Simulation summary

## Tl2GaAl2N5 (I-4m2)
DFT-HSE06 results
computed lowest direct band-gap energy E_dir: 0.967 eV

## AlS (P63/mmc), at a pressure of 6 GPa
DFT (LDA) results
computed lowest direct band-gap energy E_dir: 2.034 eV

## YMoN3 (Ama2)
r2SCAN+rVV10 results
computed lowest direct band-gap energy E_dir: 1.595 eV

## RbSbO2 (C2/c)
MGGAC results
computed lowest direct band-gap energy E_dir: 2.843 eV